Calculated properties

compound	space group	method	bulk modulus B [GPa]
monoclinic C₁₆H₁₄CaN₂O₄	#15	r2SCAN+rVV10	18
rhombohedral Sr₃RuO₆ (strontium ruthenium oxide)	#148	r2SCAN meta-GGA	98
hexagonal ordered Ba₀.₅Ca₀.₅Pt₄B	#191	r2SCAN meta-GGA	171
α-Pd₃Mg	-	r2SCAN meta-GGA	144
orthorhombic SrLaPt intermetallic	#59	r2SCAN+rVV10	26
rhombohedral MoO₂ (molybdenum oxide)	#160	r2SCAN+U+rVV10	112
tetragonal Au₄Al intermetallic	#87	r2SCAN meta-GGA	132
Pd8Te	I4/mmm	r2SCAN meta-GGA	170